First-principles data

compound	system	theory	remark	final-state relaxation term in BE(O 1s) − BE(substrate O 1s) [eV]
hydroxylated (0001) surface of wurtzite ZnO with 5.6 bridging OH groups per nm²	surface O atom (bonded to Zn, and to Sn of the adsorbate; accepting an H bond from O; 0.5 Å above the adsorbate-free surface's top heavy atom) beside the adsorbed product of the step O-Sn(NMe2)3* + H2O → O-Sn(NMe2)2(OH)* + HNMe2 (earlier: Sn(NMe2)4 binds at O-H and loses NMe2 as HNMe2), adsorption density 0.92 nm⁻²	r2SCAN ΔSCF on r2SCAN+rVV10 geometries	its lab check passed, but had no case like this; the slab has an unscreened polarization field; the product may have lower forms	0.07
(101) surface of α-cristobalite SiO₂ with a single-silanol density of 4.9 nm⁻²	O atom (in C9H17N2O3Zr; bonded to 2 O) of the adsorbed product of the step O-Zr(C5H5)(NMe2)2* + O3 → O-Zr(C5H5)(NMe2)(NMeCH2-OOOH)* (earlier: ZrCp(NMe2)3 binds at O-H and loses NMe2 as HNMe2), adsorption density 0.61 nm⁻²	r2SCAN ΔSCF on r2SCAN+rVV10 geometries	its lab check passed, but had no case like this; the product may have lower forms; less sure, as electrons probably drifted into a level that the hole pulls down	-0.47